Simulation summary

## Au3AgBa [#63]
r2SCAN meta-GGA results
interband ε_2 at 3 eV: 7.3
interband ε_2 at 5 eV: 5.1

## Ga8Ir3Tb3 [#71]
r2SCAN meta-GGA results
interband ε_2 at 3 eV: 18
interband ε_2 at 5 eV: 9.6

## FeZnGe [Pmmm]
r2SCAN meta-GGA results
interband ε_2 at 3 eV: 16
interband ε_2 at 5 eV: 12

## PdRu [#129]
r2SCAN meta-GGA results
interband ε_2 at 3 eV: 19
interband ε_2 at 5 eV: 4.5

## In2Ag2MgBa [#164]
r2SCAN meta-GGA results
interband ε_2 at 3 eV: 10
interband ε_2 at 5 eV: 3.2

## La2Cu2Zn [Cmmm]
r2SCAN meta-GGA results
interband ε_2 at 0.5 eV: 78
interband ε_2 at 0.75 eV: 59
interband ε_2 at 1 eV: 40
interband ε_2 at 1.25 eV: 34
interband ε_2 at 1.5 eV: 25
interband ε_2 at 2 eV: 14

## Pd3Sr4Si [#25]
r2SCAN meta-GGA results
interband ε_2 at 0.5 eV: 30
interband ε_2 at 0.75 eV: 24
interband ε_2 at 1 eV: 22
interband ε_2 at 1.25 eV: 16
interband ε_2 at 1.5 eV: 14
interband ε_2 at 2 eV: 12

## Sn4InMg3Sr2 [#115]
r2SCAN meta-GGA results
interband ε_2 at 0.5 eV: 15
interband ε_2 at 0.75 eV: 8.4
interband ε_2 at 1 eV: 9.2
interband ε_2 at 1.25 eV: 8.8
interband ε_2 at 1.5 eV: 12
interband ε_2 at 2 eV: 24

## InAuPtSc [#216]
r2SCAN meta-GGA results
interband ε_2 at 0.5 eV: 87
interband ε_2 at 0.75 eV: 52
interband ε_2 at 1 eV: 37
interband ε_2 at 1.25 eV: 19
interband ε_2 at 1.5 eV: 9.7
interband ε_2 at 2 eV: 5.7

## W6Fe6C [Fd-3m]
r2SCAN meta-GGA results
interband ε_2 at 3 eV: 19
interband ε_2 at 5 eV: 13

## Ag2Mg15Sr2 [#166]
r2SCAN meta-GGA results
interband ε_2 at 3 eV: 4.8
interband ε_2 at 5 eV: 1.3

## Al7Ni5La [#44]
r2SCAN meta-GGA results
interband ε_2 at 3 eV: 15
interband ε_2 at 5 eV: 11

## DyPdGa2 [Cmcm]
r2SCAN meta-GGA results
interband ε_2 at 3 eV: 11
interband ε_2 at 5 eV: 10

## MoV [#74]
r2SCAN meta-GGA results
interband ε_2 at 3 eV: 21
interband ε_2 at 5 eV: 17

## BiAu4Sb3 [#221]
r2SCAN meta-GGA results
interband ε_2 at 3 eV: 6.6
interband ε_2 at 5 eV: 3.3

## Mg4Ag3F12 [#204]
r2SCAN meta-GGA results
interband ε_2 at 0.5 eV: 0.00
interband ε_2 at 0.75 eV: 0.04
interband ε_2 at 1 eV: 0.23
interband ε_2 at 1.25 eV: 0.24
interband ε_2 at 1.5 eV: 0.57
interband ε_2 at 2 eV: 0.00

## Ca3Au2Zn2P4 [P-3m1]
r2SCAN meta-GGA results
interband ε_2 at 3 eV: 14
interband ε_2 at 5 eV: 8.3

## BiCuSrAs [#129]
r2SCAN+rVV10 results
interband ε_2 at 0.5 eV: 46
interband ε_2 at 0.75 eV: 17
interband ε_2 at 1 eV: 7.3
interband ε_2 at 1.25 eV: 2.6
interband ε_2 at 1.5 eV: 1.4
interband ε_2 at 2 eV: 2.0

## Al3CuCa3 [#12]
r2SCAN meta-GGA results
interband ε_2 at 0.5 eV: 55
interband ε_2 at 0.75 eV: 35
interband ε_2 at 1 eV: 25
interband ε_2 at 1.25 eV: 20
interband ε_2 at 1.5 eV: 21
interband ε_2 at 2 eV: 13

## Pd4Y3Ge4 [#71]
r2SCAN meta-GGA results
interband ε_2 at 0.5 eV: 34
interband ε_2 at 0.75 eV: 22
interband ε_2 at 1 eV: 17
interband ε_2 at 1.25 eV: 21
interband ε_2 at 1.5 eV: 17
interband ε_2 at 2 eV: 17

## Zn5Cu4Pt [#123]
r2SCAN meta-GGA results
interband ε_2 at 0.5 eV: 85
interband ε_2 at 0.75 eV: 34
interband ε_2 at 1 eV: 17
interband ε_2 at 1.25 eV: 13
interband ε_2 at 1.5 eV: 12
interband ε_2 at 2 eV: 5.0

## Y4CO3 [#13]
r2SCAN meta-GGA results
interband ε_2 at 0.5 eV: 29
interband ε_2 at 0.75 eV: 11
interband ε_2 at 1 eV: 6.1
interband ε_2 at 1.25 eV: 3.3
interband ε_2 at 1.5 eV: 2.0
interband ε_2 at 2 eV: 0.76

## MgRuAl [I4mm]
r2SCAN meta-GGA results
interband ε_2 at 0.5 eV: 1.4
interband ε_2 at 0.75 eV: 11
interband ε_2 at 1 eV: 15
interband ε_2 at 1.25 eV: 14
interband ε_2 at 1.5 eV: 18
interband ε_2 at 2 eV: 12

## Ni4La2GeSi3 [#115]
r2SCAN meta-GGA results
interband ε_2 at 3 eV: 11
interband ε_2 at 5 eV: 10